{"formula": "ScGa5N6", "sg": "P-4m2", "xc": "DFT-PBEsol", "remark": "without LO-TO splitting", "highest phonon wavenumber at q = 0 (without LO–TO splitting) [cm⁻¹]": 722}